ordered MgSe0.5Te0.5 [R3m, No. 160]
functional: GGA-PBEsol
total-energy difference E − E_P3m1: 4.61 meV atom⁻¹